DFT results

RhPd8Ag2 [C2/m, #12]; r2SCAN + SOC; orbital moments (spins along [102], Rh) 0.142 μB; orbital moments (spins along b, Rh) 0.141 μB
VW2Se4S2 [P3m1, #156]; r2SCAN + SOC; orbital moments (spins along c, V) -0.009 μB
Zr2VAl [P4/mmm, #123]; r2SCAN + SOC; orbital moments (spins along c, Zr) -0.009 μB; orbital moments (spins along a, Zr) -0.009 μB
ZrRu2Zn [P4/mmm, #123]; r2SCAN + SOC; orbital moments (spins along c, Zr) -0.002 μB; orbital moments (spins along c, Ru) 0.024 μB; orbital moments (spins along a, Zr) -0.003 μB; orbital moments (spins along a, Ru) 0.035 μB
Sc2ZrFe9 [R-3m, #166]; r2SCAN + SOC; orbital moments (spins along c, Zr) -0.024 μB; orbital moments (spins along a, Zr) -0.020 μB
Mn2TeS6 [C2/m, #12]; r2SCAN + SOC; orbital moments (spins along [302], Mn) 0.003 μB; orbital moments (spins along b, Mn) 0.005 μB
Cs2AgVCl6 [C2/m, #12]; r2SCAN + SOC; orbital moments (spins along [1 0 −0.02], V) -0.040 μB
CaPdIrO6 [P-31c]; r2SCAN + SOC; orbital moments (spins along c, Pd) 0.007 μB; orbital moments (spins along c, Ir) -0.022 μB; orbital moments (spins along c, O) 0.015 μB; orbital moments (spins along [1 −1 0], Pd) 0.010 μB; orbital moments (spins along [1 −1 0], Ir) -0.001 μB; orbital moments (spins along [1 −1 0], O) 0.013 μB
Fe6RhPt [P4/mmm, #123]; r2SCAN + SOC; orbital moments (spins along c, Rh) 0.059 μB; orbital moments (spins along c, Pt) 0.128 μB; orbital moments (spins along a, Rh) 0.058 μB; orbital moments (spins along a, Pt) 0.120 μB
Mn2CoInC [P4/mmm]; r2SCAN + SOC; orbital moments (spins along c, Mn) 0.012 μB; orbital moments (spins along c, C) -0.002 μB; orbital moments (spins along a, Mn) 0.015 μB
CoPt5 [C2/m, #12]; r2SCAN + SOC; orbital moments (spins along b, Co) 0.035 μB; orbital moments (spins along [0.03 0 1], Co) 0.054 μB
Mg3MnO2(BO3)2 [C2/m, #12]; r2SCAN + SOC; orbital moments (spins along [−0.47 0 1], Mn) -0.014 μB; orbital moments (spins along [0.21 0 1], Mn) -0.012 μB
Mn2Bi3 [R-3c]; r2SCAN + SOC; orbital moments (spins along c, Bi) 0.041 μB; orbital moments (spins along a, Bi) 0.027 μB
MnCoGa2 [I4/mmm, #139]; r2SCAN + SOC; orbital moments (spins along c, Mn) 0.018 μB; orbital moments (spins along a, Mn) 0.014 μB
Na2GaMoF8 [Cmmm, #65]; r2SCAN + SOC; orbital moments (spins along b, Mo) -0.080 μB; orbital moments (spins along a, Mo) -0.074 μB
MoCrNiRh [Pmmm, #47]; r2SCAN + SOC; orbital moments (spins along b, Mo) -0.003 μB; orbital moments (spins along b, Cr) 0.001 μB; orbital moments (spins along a, Mo) -0.010 μB; orbital moments (spins along a, Cr) -0.009 μB